- CsInTe3Y (P21/m): r²SCAN+rVV10 PDOS(E_F) of yttrium 4d orbitals per eV per atom of Y 0.079, PDOS(E_F) of indium 5s orbitals per eV per atom of In 0.28, PDOS(E_F) of indium 5p orbitals per eV per atom of In 0.30, PDOS(E_F) of tellurium 5s orbitals per eV per atom of Te 0.003, PDOS(E_F) of tellurium 5p orbitals per eV per atom of Te 0.50
- GeRhS3 (P21/m): r²SCAN+rVV10 PDOS(E_F) of rhodium 4d orbitals per eV per atom of Rh 0.32, PDOS(E_F) of germanium 4s orbitals per eV per atom of Ge 0.25, PDOS(E_F) of germanium 4p orbitals per eV per atom of Ge 0.18, PDOS(E_F) of sulfur 3p orbitals per eV per atom of S 0.26
- NbRuZn4 (F-43m): DFT (r2SCAN) PDOS(E_F) of niobium 4d orbitals per eV per atom of Nb 1.88, PDOS(E_F) of ruthenium 4d orbitals per eV per atom of Ru 0.54, PDOS(E_F) of zinc 3d orbitals per eV per atom of Zn 0.018
- PtSc2Si3 (Fmmm): DFT (r2SCAN) PDOS(E_F) of scandium 3d orbitals per eV per atom of Sc 0.89, PDOS(E_F) of platinum 5d orbitals per eV per atom of Pt 0.20, PDOS(E_F) of silicon 3p orbitals per eV per atom of Si 0.14